Computed values

r2SCAN gives an O atom (bonded to 3 In and 1 Ga; 2.76 Å from the defect) at interstitial H (charge -1; as H on metal; nearest metals Zn at 1.7 Å, In at 2.0 Å, Ga at 2.4 Å, Zn at 3.0 Å and Ga at 3.1 Å) in InGaZnO$_{4}$ quenched into the amorphous state at 3 K ps⁻¹ (remark: such values missed their lab check; a learned potential made the glass; usually not the lowest form at this charge) an oxygen-17 quadrupolar coupling C_Q of -2.44 MHz and an asymmetry parameter η of the electric field gradient tensor of 0.73. r²SCAN+rVV10 predicts that an N atom (in C8H25MoN4; bonded to H, 2 C and Mo; donating an H bond to O) of reacted Mo(NMe2)4 (turned into C8H25MoN4 (with H from the slab, on O)) on non-crystalline Al$_{2}$O$_{3}$ carrying 7.2 OH per nm² of surface (coverage = 0.90/nm2) (remark: one small patch, and a learned potential made the glass; the surface is metastable, as it has a lower form; other products may be lower) has a bond length d(N-H) of 1.04 Å, a bond length d(N-C) of 1.47 Å, a bond length d(N-Mo) of 2.25 Å, a H-bond distance between its own H and the accepting O atom of 1.77 Å and a Δz above the uppermost heavy atom of the adsorbate-free surface of 0.2 Å. one-shot HSE06 on r²SCAN+rVV10 orbitals and geometries gives an unsupported (101) nanosheet comprising 6 cationic layers of orthorhombic Pca21-HfO$_{2}$ (polar axis: c, adsorbates: none) (remark: not checked against measurements; it may have no barrier to the lower form; only metastable; the k-mesh can miss a band edge) a bulk-based EA of the positively polarized surface of 0.29 eV and an electron affinity of the P− face measured from the bulk E$_{C}$ of 2.37 eV. r²SCAN+rVV10 predicts that the Pt/o-ZrO$_{2}$/Pt stack in short circuit ((001)-oriented Pca2_1 film, (111)-oriented metal) (8 cation planes thick, fcc Pt strained to fit the film, abrupt single-domain model, polarization counted from cubic fluorite, at the interface that the polarization points toward) (remark: not checked against measurements; the electrode is strained by up to 5.3%; an electrode reconstructed) has an areal density of contacts between oxygen in the film and platinum in the electrode of 7.5 per nm², a shortest distance from a film oxygen atom to an electrode platinum atom of 2.17 Å, a ⟨d⟩ of O(film)–Pt(electrode) contacts of 2.18 Å, an areal density of contacts between zirconium in the film and platinum in the electrode of 30.0 per nm², a shortest distance from a film zirconium atom to an electrode platinum atom of 2.93 Å and a ⟨d⟩ of Zr(film)–Pt(electrode) contacts of 3.02 Å. r²SCAN with HSE06 band edges predicts that a P-on-Si substitution (P$_{\mathrm{Si}}$) in β-MoSi$_{2}$ (remark: a further charge may be stable; this method missed its lab check) has a max. stable charge state q of 1 e and a lowest stable charge state of 0.00 e. r2SCAN gives Sc- and F-doped o-HfO$_{2}$ (Pca2₁), Sc on 12.5% of cation sites and F on 6.25% of anion sites (stress-free, one Hf$_{28}$Sc$_{4}$O$_{60}$F$_{4}$ SQS, monodomain, 1 = long axis, 3 = polarization direction with fluorite as the nonpolar reference) (remark: not checked against measurements) a piezoelectric charge coefficient (d33) of -1.2 pm/V, a piezoelectric charge coefficient (d31) of -3.6 pm/V, a piezoelectric charge coefficient (d32) of -1.9 pm/V, a piezoelectric charge coefficient (d15) of -3.7 pm/V, a piezoelectric charge coefficient (d24) of 5.5 pm/V and a thin-film piezoelectric coefficient d33,f along c, substrate-clamped of -2.72 pm/V. PBEsol gives the band of the C-H stretch of CH2 bonded to C and three Ru (the lower in wavenumber of 2 such; one mode per cell) at the reacting site before the step Et* + H* → C2H6 (earlier: C2H6 dissociates at a bond to H) on uncovered (0001) face of ruthenium (1.0 nm² per periodic cell) an average length of the bonds undergoing the stretching vibration of 1.193 Å. r²SCAN+rVV10 gives ZB GaN containing 29.2% scandium (cation basis) (cell and ions relaxed to zero stress, single Ga$_{34}$Sc$_{14}$N$_{48}$ SQS cell) an a-axis lattice parameter of 4.599 Å. HISS predicts that interstitial H near the interface of pseudomorphic Si$_{0.5}$Ge$_{0.5}$ on Si(001) (interface 1, 6.8 Å deep in Si, 2 bonded Si neighbours when charged +1, 1 when charged -1) (remark: one site in one model; the same calculation in HSE06 missed its lab check) has a U_eff (q = 0) of -0.26 eV. r²SCAN+rVV10 predicts that the etch step (*Si)2(*SiH)SiF + HF(g) + H2O(g) → (*Si)(*SiH)SiF2 + *SiH + H2O(g) (HF breaking the Si-Si back bond, with H2O as the proton's relay) on Si(100) 2×1 with both atoms of every dimer bearing one H (1.18 nm² slab cell) (remark: this method missed its lab check on barriers; a higher saddle may lie on the way; the saddle covers only a later part of the step) has an energy barrier from the adsorbed state of 1.23 eV and an energy of the TS referenced to the separated reactants of 0.31 eV. ωB97M-V//ωB97X-D3(BJ) predicts that gaseous VO2(OH) (name: hydroxodioxovanadium) has a contribution of oxygen 2p atomic orbitals to the molecular orbital that loses an electron on vertical ionization of 98 % and an RMS radius of the vertically ionized orbital of 1.5 Å. B2GP-PLYP-D3(BJ)//ωB97X-D3(BJ) predicts that gaseous MoOCl⁻ (triplet, anion of: chlorooxomolybdenum) (remark: a ground state's spin is unsure) has an E$_{el}$(quintet) − E$_{el}$(triplet) of 0.20 eV. a collision-limit estimate on CCSD(T)//PBE0-D3(BJ) gives the gas-phase reaction SeCl(NHMe) → SeCl + NHMe (remark: not checked against measurements) a log10 k$_{∞}$ (s⁻¹), upper bound, 200 °C of -9.1, a log10 k$_{∞}$ (s⁻¹), upper bound, 300 °C of -4.4 and a log10 k$_{∞}$ (s⁻¹), upper bound, 400 °C of -1.0. r²SCAN-D4//PBE0-D3(BJ) predicts that the gas-phase reaction CH3NHCN → CH2NCN + H2 (remark: the same calculation in ωB97M-V missed its lab check on main-group barriers) has an activation enthalpy ΔH‡ at 298 K, one step of 372.6 kJ/mol. ωB97M-V//ωB97X-D3(BJ) predicts that the gas-phase dissociation Hf(NMe2)3 → Hf(NMe2)2 + NMe2 (remark: not checked against measurements) has a BDE at 0 K of 3.63 eV. RPBE on rescaled r²SCAN geometries gives a free-standing 1.09 nm diameter [110] nanowire of Nb in Im-3m (24 atoms per repeat) (remark: functionals differ widely on its moments) a highest atom-resolved magnetic moment of 0.00 μ_B. ωB97X-D3(BJ) predicts that gaseous WO2(OMe)⁺ (singlet, cation of: methoxodioxotungsten) has a shortest center-to-ligand W-O distance of 1.677 Å, a longest center-to-ligand W–O distance of 1.792 Å, a smallest ∠(O–W–O) of 105 degrees and a largest O–W–O bond angle of 107 degrees. HSE06 on r²SCAN+rVV10 geometries predicts that monoclinic (P21/c) Hf0.5Zr0.5O2 with Er on 6.25% of the cation sites and compensating vacancies on 1.56% of the O sites (clamped to the polar phase's (001) plane at -2% biaxial strain, in its own lowest orientation, one quasi-random Hf15Zr15Er2O63 cell) (remark: not checked against measurements; 4f levels left out) has a calculated E$_{g}$ (counting any defect levels) of 5.25 eV. LC-ωPBE-D3(BJ)/SMD//B3LYP-D4 predicts that the aqueous cleavage of the W-O bond of WO2(OH)-OWO2OH (a cluster model of WO3) by HCl (3 further explicit waters, etchant at 1 mol/L, its parts already together, a path on which the metal first binds the new group) (remark: this method missed its lab check; the change with temperature is unreliable; rough, as its top isn't a saddle; the metal has fewer neighbors than in many solids, so may react far more easily than its film; the metal may hold too few waters; ωB97M-V's barriers on metals are below measured ones; forms with a further bridge, which can be much lower, were left out) has a log10 of the pseudo-first-order Eyring rate constant per bond in s⁻¹ at 80 °C and 1 mol/L preassociated etchant of 4.9. optB88-vdW//rev-vdW-DF2 predicts that Co(CH$_{2}$CHCH$_{2}$)(CO)$_{3}$/CoAl(110) with mixed Al/Co termination (remark: the same calculation in rev-vdW-DF2 missed its lab check) has an adsorption energy (negative values indicate binding) of -0.54 eV and a ΔE$_{form}$ (ref. Co(s), CH$_{4}$(g), H$_{2}$O(g), H$_{2}$(g)) of 8.20 eV. RPBE-D3//r²SCAN+rVV10 predicts that clean anatase TiO$_{2}$(101) with adsorbed HI (coverage 0.86 per nm², reacted: split into I (on Ti) and H (on O), 1 I-H bond opened) (remark: not checked against measurements; other products may be lower) has a reactive adsorption energy E$_{ads}$ vs. gas-phase adsorbate (more negative = stronger binding) of -0.90 eV. ωB97X-D3(BJ) predicts that gaseous Sn(SiH3)3⁻ (singlet, anion of: tris(silyl)tin) has a net atomic charge of tin in the Hirshfeld scheme of -0.23 e and a Hirshfeld charge on each silyl ligand of -0.26 e. LAK + Landauer transport predicts that the CsCl-type NiAl(110) / about 10 Å of melt-quenched W2C / CsCl-type NiAl(110) junction (energetically most favorable of 3 small supercell samples, bottom-to-top layer order, in-plane alignment with close-packed rows parallel) (remark: the same calculation in r2SCAN missed its lab check on sharp joins of pure metals; a learned potential made the glass; the film is partly ordered) has a specific resistance of 2.99 fΩ m², a mean electron reflectance of 75.4 % and an area-normalised Landauer conductance, G/A of 0.2518 ×10¹⁵ S/m². PBE0-D3(BJ)/SMD//B3LYP-D4 predicts that the aqueous cleavage of the Si-N bond of Si(NH2)3-NH2 (a cluster model of silicon nitride) by H2O2 (keeping its O-O bond) (1 M etchant, 3 more waters treated explicitly, associative channel) (remark: this method missed its lab check; ωB97M-V's Si-N barriers are far below those from measured etch rates) has a Gibbs energy of activation at 25 °C taken as the largest increase from the reactants or any preceding minimum of 50.6 kJ/mol and a log10 of the pseudo-first-order Eyring rate constant per bond in s⁻¹ at 25 °C and 1 mol/L etchant of 3.9. LDA gives zinc blende Zn0.67Mg0.33O with Na on 4.17% of the cation sites and compensating vacancies on 2.08% of the O sites (stress-free, one quasi-random Zn30Mg16Na2O47 cell) (remark: not checked against measurements) an a-axis lattice parameter of 4.520 Å. r²SCAN-D4//ωB97X-D3(BJ) gives the gas-phase ion-pair formation e⁻ + CMe4 → CH2tBu⁺ (rearranged) + H⁻ + e⁻ (parent molecule: neopentane) (remark: not checked against measurements) a thermochemical reaction threshold ΔE(0 K) of 9.92 eV. r²SCAN-D4//ωB97X-D3(BJ) predicts that the gas-phase dissociative electron attachment e⁻ + ZnMeF → ZnF + CH3⁻ (remark: not checked against measurements) has a thermochemical reaction threshold ΔE(0 K) of 3.20 eV. transition-state theory on optB88-vdW//r²SCAN+rVV10 gives tetrakis(dimethylamido)hafnium adsorbed on a full inhibitor layer of (dimethylamino)trimethylsilane (bound by SiMe3(NMe2) → SiC5H14N* + ½ H2; 2.0 per nm²), less one molecule per cell, on clean (110) facet of W (A = 1.48 nm², P = 10 Pa) (remark: not checked against measurements; with estimated vibrations) a log10 θ$_{mol}$,eq (fractional, non-reactive) at 250 °C of -1.0. r²SCAN+rVV10//rev-vdW-DF2 gives CH$_{3}$CH$_{2}$CHC* → CH$_{3}$CHCHC* + H* on Rh(111) (remark: not checked against measurements; the slab's lower magnetic state isn't used) a surface reaction energy ΔE, each adsorbate in its own cell of -0.05 eV. ωB97M-V/C-PCM//B3LYP-D4 predicts that Si-O bond breaking by H2O, with assistance from HF, in the water-solvated SiF$_{3}$-OSi(OH)$_{3}$ cluster model of SiO$_{2}$ (1 M etchant, 3 more waters treated explicitly, associative channel) (remark: this method missed its lab check) has a G$_{rel}$ of the product complex (25 °C, reference: infinitely separated reactants) of 43.2 kJ/mol. PBEsol gives polar orthorhombic (Pca21) ZrO$_{2}$ with Y on 6.25% of the cation sites and compensating vacancies on 1.56% of the O sites ((001) film, +3% biaxial strain, Zr$_{30}$Y$_{2}$O$_{63}$ SQS cell, single domain, axis 1 = long axis, axis 3 ∥ P (fluorite reference)) (remark: not checked against measurements) an elastic stiffness constant C$_{44}$ of 68 GPa, an elastic stiffness constant C$_{55}$ of 37 GPa and an elastic stiffness constant C$_{66}$ of 71 GPa. PBEsol gives the band of the bend of OH bonded to Si (the 3rd highest in wavenumber of 3 such; 3 modes per cell) at the reacting site after the step O-H* + Si(nPr)(OMe)3 → O-Si(nPr)(OMe)2* + MeOH on α-cristobalite SiO2(101) with 4.9 single silanols per nm² (1.6 nm² cell) (remark: such values missed their lab check in r2SCAN+rVV10; the product may have lower forms) a mean harmonic wavenumber weighted by IR intensity of 924 cm^-1.